compound; symmetry; system; functional; remark; result
HfO2; Pca21; point defect V_Hf, total spin moment of 1 μB in the -3 charge state and 0 μB in the -4 charge state, with a metastable structure in the -4 charge state; hybrid DFT (HSE06); "one charge is never the lowest (negative U); the carrier changes its orbital on the way; such barriers missed their lab check, and real ones can be far lower"; "classical capture barrier from the configuration-coordinate curves (electron capture at charge -3) 1.02 eV; Marcus capture barrier (electron capture at charge -3) 1.14 eV; Marcus capture barrier (hole capture at charge -4) 0.02 eV"
beta-N4Si3; -; point defect Au_Si, total spin moment of 0 μB in the -1 charge state and 1 μB in the -2 charge state, with a metastable structure in the -1 charge state; DD-r2SCAN; "a lower electronic state was found; from an extrapolated curve; such barriers missed their lab check, and real ones can be far lower"; classical capture barrier from the configuration-coordinate curves (hole capture at charge -2) 1.95 eV
β-Ga2O3; -; point defect Te_O, O sublattice position coordinated by 3 Ga atoms, mean separation 1.91 Å, total spin magnetization 0 μB (charge state +4), 1 μB (charge state +3); HISS; "the same atoms are lower as another defect; a lower electronic state was found; one charge is never the lowest (negative U); one vibration describes it poorly; an unsure charge correction; from an extrapolated curve; such barriers missed their lab check, and real ones can be far lower"; "classical capture barrier from the configuration-coordinate curves (electron capture at charge +4) 0.06 eV; Marcus capture barrier (electron capture at charge +4) 0.03 eV"
diamond cubic Si; Fd-3m; As on Si's site next to a vacancy of Si, net spin 1 μB at charge 0 and 0 μB at charge -1; DFT (r2SCAN); "the spin is unsure; a lower electronic state was found; such barriers missed their lab check, and real ones can be far lower"; "classical capture barrier from the configuration-coordinate curves (electron capture at charge 0) 0.01 eV; Marcus capture barrier (electron capture at charge 0) 0.00 eV"
wurtzite GaN; P63mc; (V_Ga–V_N) defect complex, M_tot = 1 μ_B at q = +1, M_tot = 0 μ_B at q = 0; DFT (r2SCAN); "from an extrapolated curve; such barriers missed their lab check, and real ones can be far lower"; classical capture barrier from the configuration-coordinate curves (hole capture at charge 0) 0.21 eV
alpha-Ge; -; point defect Mn_i, M_tot = 5 μ_B at q = +2, M_tot = 4 μ_B at q = +1; DFT (r2SCAN); "the carrier changes its orbital on the way; from an extrapolated curve; such barriers missed their lab check, and real ones can be far lower"; "classical capture barrier from the configuration-coordinate curves (electron capture at charge +2) 0.18 eV; Marcus capture barrier (electron capture at charge +2) 0.18 eV; Marcus capture barrier (hole capture at charge +1) 0.05 eV"
4H-CSi; -; point defect Rh_i, M_tot = 1 μ_B at q = 0, M_tot = 0 μ_B at q = -1; DD-r2SCAN; "the carrier changes its orbital on the way; from an extrapolated curve; such barriers missed their lab check, and real ones can be far lower"; classical capture barrier from the configuration-coordinate curves (hole capture at charge -1) 0.98 eV
InGaZnO4; P2/m; Zn on Ga's site, with its cations ordered, net spin 2 μB at charge +1 and 1 μB at charge 0, in a metastable form at charge +1; DD-r2SCAN; "from an extrapolated curve; such barriers missed their lab check, and real ones can be far lower"; "classical capture barrier from the configuration-coordinate curves (electron capture at charge +1) 1.08 eV; Marcus capture barrier (electron capture at charge +1) 1.48 eV; classical capture barrier from the configuration-coordinate curves (hole capture at charge 0) 0.02 eV; Marcus capture barrier (hole capture at charge 0) 0.04 eV"
α-quartz O2Si; P3221; point defect Br_O, M_tot = 0 μ_B at q = +1, M_tot = 1 μ_B at q = 0; DFT (r2SCAN); "one vibration describes it poorly; from an extrapolated curve; such barriers missed their lab check, and real ones can be far lower"; "classical capture barrier from the configuration-coordinate curves (electron capture at charge +1) 0.40 eV; Marcus capture barrier (electron capture at charge +1) 0.15 eV; Marcus capture barrier (hole capture at charge 0) 0.08 eV"
2H-AlN; -; point defect Si_N, M_tot = 3 μ_B at q = +2, M_tot = 2 μ_B at q = +1; DFT (r2SCAN); "the spin is unsure; such barriers missed their lab check, and real ones can be far lower"; "classical capture barrier from the configuration-coordinate curves (hole capture at charge +1) 0.09 eV; Marcus capture barrier (hole capture at charge +1) 0.07 eV"
zincblende GeSi; F-43m; (Sb_Si–H_i) defect complex, alloy with ordered site occupancy, spin-only moment 0 μ_B at charge state +2, 1 μ_B at charge state +1, higher-energy metastable configuration at charge state +1; hybrid DFT (HSE06); "one charge is never the lowest (negative U); the pair isn't bound at some charges; from an extrapolated curve; such barriers missed their lab check, and real ones can be far lower"; classical capture barrier from the configuration-coordinate curves (electron capture at charge +2) 0.71 eV